{"formula": "NaSrI2Br", "sg": "P21/m", "xc": "r2SCAN shifted to the HSE06 gap+SOC", "long-wavelength refractive index": 1.80, "optical dielectric constant": 3.25, "589 nm refractive index": 1.85, "Δn (long-wavelength limit)": 0.023, "birefringence value (Δn) at λ = 589 nm": 0.025, "Abbe number (νd)": 26}
{"formula": "Rb2SrCaBr6", "sg": "P21/c", "xc": "r2SCAN+rVV10 shifted to the HSE06 gap", "long-wavelength refractive index": 1.70, "optical dielectric constant": 2.90, "589 nm refractive index": 1.73, "Δn (long-wavelength limit)": 0.005, "birefringence value (Δn) at λ = 589 nm": 0.005, "Abbe number (νd)": 36}
{"formula": "thulium actinium tungsten oxide TmAcWO6", "sg": "P312", "xc": "r2SCAN shifted to the HSE06 gap", "long-wavelength refractive index": 2.02, "optical dielectric constant": 4.08, "589 nm refractive index": 2.07, "Δn (long-wavelength limit)": 0.050, "birefringence value (Δn) at λ = 589 nm": 0.053, "Abbe number (νd)": 28}
{"formula": "Ca3H5Cl", "sg": "Cmcm", "xc": "r2SCAN shifted to the HSE06 gap", "long-wavelength refractive index": 1.94, "optical dielectric constant": 3.77, "589 nm refractive index": 2.01, "Δn (long-wavelength limit)": 0.024, "birefringence value (Δn) at λ = 589 nm": 0.032, "Abbe number (νd)": 18}